First-principles data

Q: What does DFT-r2SCAN give for a (010) film of Ni4GeSi (about 10 Å thick (on the ordered crystal's own axes), with Sn for the outermost Ge)?
A: The work function is 4.6 eV.

Q: What does DFT-PBE give for a (100) slab of orthorhombic TiNiSi [Pnma, no. 62] (t_film = 9.2 Å)?
A: The work function is 4.7 eV.

Q: What does revPBE+D3(BJ) give for a (11-20) slab of In2AsSb [P3m1, no. 156] (t_film = 4.5 Å) (remark: doubtful: it includes the strain energy of another functional's geometry)?
A: The surface energy is 0.5 J/m2.

Q: What does MACE-MPA-0 (machine-learned potential) give for SmScCo4 [F-43m, no. 216]?
A: The volume is 15 Å³/atom.

Task: estimate the SCAN result for neutral interstitial P in Al3NPSb [Cm, no. 8] (cell size N_atoms = 36).
Answer: density of states within about 0.4 eV of the Fermi level 0.116 states/eV per atom

Q: What does DFT-PBE give for a (100) slab of GeSiO4 [P2_1, no. 4] (t_film = 8.8 Å)?
A: The mean distance to the nearest neighbour is 1.637 Å, the distance between the film's outermost nuclei is 6.989 Å and the shortest distance between two atoms is 1.577 Å.

Q: What does DFT-PBE give for the (11-20) surface of MoRh [P-6m2] (5.5 Å film)?
A: The work function is 4.4 eV.

Task: estimate the PBE+D3(BJ) result for an atomically thin sheet of Sb2Te3 (antimony tritelluride) [R-3m, no. 166] (N = 3 layers).
Answer: mean distance to the nearest neighbour 3.031 Å, height between the outermost atoms 27.37 Å and mean spacing of the layers 9.998 Å